compound  symmetry  functional  remark  ΔH$_{mix}$ relative to BaTiO$_3$ (Amm2) and SrTiO$_3$ (Amm2) [meV atom⁻¹]
BST50  Imm2  rigid-ion Morse (force field)  doubtful  5.879